{"formula": "MgCdF4", "sg": "I41md", "xc": "DFT-PBEsol", "ε(0)": 7}
{"formula": "BaTiP2S8", "sg": "P-3", "case": "ε_biax = +4.5% in the (0001) plane", "xc": "DFT-PBEsol", "remark": "doubtful", "ε(0)": 34}
{"formula": "GaAlB3N5", "sg": "R3m", "case": "ε_biax = -0.75% in the (0001) plane", "xc": "DFT-PBEsol", "ε(0)": 9}
{"formula": "ScNbO4", "sg": "C2/c", "xc": "DFT-PBEsol", "ε(0)": 31}
{"formula": "YInGa2N4", "sg": "I-4", "case": "biaxially strained by -3.6% in the (001) plane, cell otherwise fixed", "xc": "DFT-r2SCAN", "ε(0)": 11}
{"formula": "KLiTe", "sg": "Pnma", "xc": "DFT-PBEsol", "ε(0)": 9}
{"formula": "PtZnF6", "sg": "R-3", "case": "in the PtHgF6 lattice", "xc": "DFT-PBEsol", "ε(0)": 6}
{"formula": "K2NaLiSSe", "sg": "Pmm2", "xc": "r2SCAN+D3(BJ)", "ε(0)": 9}
{"formula": "CsBrCl2", "sg": "R-3m", "xc": "DFT-r2SCAN", "ε(0)": 7}
{"formula": "NaBiSn2O6", "sg": "R3", "xc": "DFT-PBEsol", "ε(0)": 19}
{"formula": "2H-ScCuO2", "sg": "P63/mmc", "case": "+2% uniaxial strain along [0001], other dimensions held", "xc": "DFT-PBEsol", "ε(0)": 14}
{"formula": "NaRhS2", "sg": "P-3m1", "case": "-1% uniaxial strain parallel to [11-20]", "xc": "DFT-r2SCAN", "ε(0)": 12}
{"formula": "MgNbOsGa", "sg": "F-43m", "xc": "DFT-PBEsol", "remark": "doubtful", "ε(0)": 51}
{"formula": "Cs2HgGeCl6", "sg": "Fm-3m", "xc": "DFT-PBEsol", "ε(0)": 25}
{"formula": "MgZn4SeTe4", "sg": "Imm2", "case": "+1.2% uniaxial strain parallel to [001]", "xc": "DFT-r2SCAN", "ε(0)": 10}
{"formula": "ordered Al0.5In0.5O", "sg": "I4mm", "case": "+2% strain along [110], no Poisson relaxation", "xc": "r2SCAN+D4", "ε(0)": 10}
{"formula": "MgAs2", "sg": "I4_122", "xc": "DFT-PBEsol", "remark": "doubtful", "ε(0)": 16}
{"formula": "ordered Sr0.5Ca0.5O2", "sg": "C2/m", "xc": "r2SCAN+D3(BJ)", "ε(0)": 11}
{"formula": "Ba6Bi3IBr2", "sg": "C2/m", "xc": "DFT-PBEsol", "remark": "doubtful", "ε(0)": 17}
{"formula": "KInO2", "sg": "P6_3/mmc", "xc": "DFT-r2SCAN", "ε(0)": 10}
{"formula": "Na3AlP2", "sg": "Ibam", "xc": "r2SCAN+D3(BJ)-ATM", "ε(0)": 13}
{"formula": "Na3TaS2Se2", "sg": "Fmm2", "xc": "DFT-r2SCAN", "ε(0)": 13}
{"formula": "CsRbLi2Te2", "sg": "P4mm", "xc": "SG4", "ε(0)": 9}
{"formula": "GaAl5P5As", "sg": "Cm", "case": "+2% biaxial strain in the (001) plane", "xc": "DFT-r2SCAN", "ε(0)": 10}